Sc4Te4Se (C2/m), (110) surface, 11.3 Å film; r2SCAN+SOC (remark: doubtful: it includes the strain energy of another functional's geometry); γ_surf: 0.96 J m-2
Ca1 Pd2 Sn1, film, in (001) orientation,, about 11 Å thick (on the ordered crystal's own axes); DFT-PBEsol; unit-cell parameter a: 4.568 Å; length of lattice vector b: 6.824 Å; mean nearest-neighbour (NN) spacing: 2.742 Å; out-of-plane distance between the outermost atoms: 8.531 Å